| Formula | System | Functional | Remark | Log10 of the uptake rate on W(110) over that on Si3N4 (150 °C) |
|---|---|---|---|---|
| bare W(110) versus amorphous Si3N4 with 4.3 NH2 and 4.3 NH per nm² | initial uptake of dichlorobis(cyclopentadienyl)hafnium after the inhibitor bis(dimethylamino)dimethylsilane (100 Pa; a layer with a one-molecule gap in each cell wherever it stays), precursor at 10 Pa | transition-state theory on optB88-vdW//r2SCAN+rVV10 (no better than guessing on published processes) | r2SCAN+rVV10 missed its lab check on sticking probabilities; first steps on ideal surfaces, not a film's selectivity; one patch of a glass that a learned potential made; the reference surface relaxed to a lower form; the slab has a lower form; this approach missed its lab check on selectivity; uptake on W(110) may be too high | 6.1 |